r2SCAN gives an O2_i molecule in a-In-Ga-Zn-O at an In:Ga:Zn atomic ratio of 3:1:1 (charge -2, as a peroxide ion, with O bonded to Ga at 1.88 Å, Ga at 2.17 Å, In at 2.48 Å, and O bonded to In at 2.23 Å, In at 2.26 Å) (remark: a learned potential made the glass) an O–O bond distance of 1.460 Å, a maximum harmonic wavenumber ν̃_max of the defect atoms, host held fixed of 909 cm⁻¹ and a mean q_Bader of that O of -0.69 e.
r2SCAN predicts that self-trapped holes (a peroxide at charge +2) in amorphous In-Ga-Zn oxide (In:Ga:Zn = 2:3:1) (charge +2, as a peroxide ion, with O bonded to Ga at 1.91 Å, In at 2.29 Å, and O bonded to Ga at 2.10 Å, In at 2.34 Å) (remark: a learned potential made the glass; the holes would rather be in the valence band) has an O–O bond distance of 1.501 Å, a maximum harmonic wavenumber ν̃_max of the defect atoms, host held fixed of 865 cm⁻¹ and a mean q_Bader of that O of -0.73 e.